Calculated properties

an adlayer of IrCp on Ir(211), 1.82 nm² cell; optB88-vdW//rev-vdW-DF2 (remark: not checked against measurements); E_f per adsorbate at 0.5 nm⁻² (average, referenced to Ir(s), CH4(g) and H2(g)): 3.80 eV; E_f per adsorbate at 1.1 nm⁻² (average, referenced to Ir(s), CH4(g) and H2(g)): 3.84 eV; E_f per adsorbate at 1.6 nm⁻² (average, referenced to Ir(s), CH4(g) and H2(g)): 3.92 eV; E_f per adsorbate at 2.2 nm⁻² (average, referenced to Ir(s), CH4(g) and H2(g)): 4.01 eV; E_f per adsorbate at 2.7 nm⁻² (average, referenced to Ir(s), CH4(g) and H2(g)): 4.08 eV; E_f per adsorbate at 3.3 nm⁻² (average, referenced to Ir(s), CH4(g) and H2(g)): 4.33 eV
fluorinated (-111) surface of monoclinic ZrO2 with 18.0 F atoms per nm², reaction Zr(acac)3* + F* + Hacac(g) → Zr(acac)4* + HF(g) at a top Zr atom (originally bonded to already come out onto the surface, 6.4 Å from its site, and has 6 F), with surface reconstruction, 1.33 nm² surface cell; HSE06-D3(BJ)//r2SCAN+rVV10 (remark: not checked against measurements; a state may be metastable; crowded by its periodic images; includes a rearrangement of the surface; the surface has many rebuilt forms, and lower ones may exist; the surface is metastable, as it has a lower form); ΔE_uptake of the ligand: 0.58 eV
gaseous ZrClBr, name: bromochlorozirconium; ωB97X-D3(BJ); net atomic charge of zirconium in the Hirshfeld scheme: 0.46 e; net atomic charge of chlorine in the Hirshfeld scheme: -0.24 e; net atomic charge of bromine in the Hirshfeld scheme: -0.22 e; Hirshfeld spin on Zr: 1.93; Hirshfeld spin on Cl: 0.03; Hirshfeld spin on Br: 0.04
OSG (SiCOH) with one methyl group per Si atom (modeled as Si22C22O33H66), one H2O molecule, in the limiting constriction of one cell, whose centre lies 1.65 Å from the nearest atom of the undistorted network, shortest contact 2.07 Å for H···H; r2SCAN+rVV10 (remark: not checked against measurements; the glass is a bond-switching model; a lower path may be missing); percolation barrier for permeation through the glass, measured from the free gas: -0.14 eV; diffusion activation energy ED (maximum along the most favourable pathway through the glass, measured from the most stable site): 0.44 eV; ZPVE contribution to the permeation energy barrier: 0.07 eV
reactant complex of the gas-phase reaction Si(CH3)2(N(CH3)2)2 + Si(OH)(NH2)3 → Si(CH3)2(N(CH3)2)(OSi(NH2)3) + HN(CH3)2, singlet; second reactant: a molecular model of a silanol on nitride; surface modeled: silicon nitride; ωB97X-D3(BJ); entropy minus the summed entropies of the isolated reactants, all at 1 bar and 298 K: -187.1 J/(mol K); Hirshfeld charge of the first reactant fragment: 0.09 e
the reaction cyclo[C(CH2CH3)CH2CH2CHCH]* → EtCpH* + H* on Mo(110), EtCpH: 1-ethylcyclopentadiene; harmonic transition-state theory on RPBE//rev-vdW-DF2; log10(kf/s⁻¹) at 200 °C: 11.8; log10(kf/s⁻¹) at 300 °C: 12.0; log10(kf/s⁻¹) at 400 °C: 12.2; log10 kb (s⁻¹ per site, unit coverages) at 300 °C: 7.0
gas-phase formation of Si2H6 and HCl from SiH3Cl and SiH4 by silylation; ωB97M-V//ωB97X-D3(BJ) (remark: not checked against measurements); enthalpy of reaction at 298 K: 92.8 kJ/mol; ΔGr at 1 bar and 100 °C: 91.0 kJ/mol; ΔGr at 1 bar and 200 °C: 90.2 kJ/mol; ΔGr at 1 bar and 300 °C: 89.1 kJ/mol; ΔGr at 1 bar and 400 °C: 87.9 kJ/mol
amorphous TiO2 with 4.1 OH per nm², reaction [C5H5N]H* + HfCl4 → [C5H5N]HfCl3* + HCl at a full inhibitor layer of pyridine (bound by pyridine + H* → C5H6N*; 1.4 per nm²), 1.46 nm² cell; r2SCAN+rVV10 (remark: an unconfirmed saddle; one patch of a glass that a learned potential made; the reference layer relaxed to a lower form); atoms-in-molecules (AIM) charge of the reacting H atom at the transition state: 0.42 e; atoms-in-molecules (AIM) charge of the reacting N atom at the transition state: -1.37 e; atoms-in-molecules (AIM) charge of the reacting Hf atom at the transition state: 2.51 e; atoms-in-molecules (AIM) charge of the reacting Cl atom at the transition state: -0.47 e